First-principles data

Crystal & System & Method & Remark & Result \\
\hline
bare Cu(100) surface & N atom (bonded to 2 C and Hf, and to Cu of the surface; one of 3 alike) of intact adsorbed HfCp(NMe2)3, 0.99 nm⁻² coverage & PBEsol ΔSCF on r2SCAN+rVV10 geometries & not checked against measurements & core-level N 1s binding-energy shift (relative to N bonded to 2 C and Hf in gaseous HfCp(NMe2)3, a mean over 3 such atoms, after adding the adsorbate-free surface's work function) 0.48 eV \\
bare monoclinic ZrO2(-111) & N atom (in C4H12HfN2; bonded to 2 C and Hf, and to Zr of the surface; one of 2 alike) of the adsorbed product of the step Hf(NMe2)3* → Hf(NMe2)2* + NMe2* (earlier: Hf(NMe2)4 dissociates at its bond to NMe2), coverage 0.75 per nm² & r2SCAN ΔSCF on r2SCAN+rVV10 geometries & not checked against measurements; the product may have lower forms & N 1s ΔBE (ref.: N bound to 2 C and 1 Hf in gaseous Hf[N(CH3)2]4) 0.39 eV; initial-state term of ΔE$_{B}$(N 1s), referenced to N coordinated to 2 C and Hf in the free Hf(NMe₂)₄ molecule 1.67 eV; screening component of ΔE$_{B}$(N 1s) vs. N bound to 2 C and Hf in TDMAH vapor -1.28 eV \\
wurtzite AlN & $\mathrm{Hf_{Al}}$–$\mathrm{H_{i}}$ center, charge 0, atom: N with 3 Al at 1.86 to 1.92 Å and 1 Hf at 2.04 Å, 2.0 Å from the defect & HSE06 ΔSCF on r2SCAN geometries & such values missed their lab check & binding-energy shift of the N 1s photoemission peak from its position in the defect-free material -0.19 eV \\
pristine ($\bar{1}$11) facet of m-HfO$_{2}$ & N atom (bonded to 2 C and Hf, and to Hf of the surface; N-C 1.46 to 1.48 Å, N-Hf 2.34 Å, N-surface Hf 2.38 Å) of intact adsorbed HfCp(NMe2)3, 0.76 nm⁻² coverage & PBEsol ΔSCF on r2SCAN+rVV10 geometries & not checked against measurements & N 1s CLS referenced to N bonded to 2 C and Hf in free CpHf(NMe2)3, average of 3 like atoms 0.34 eV \\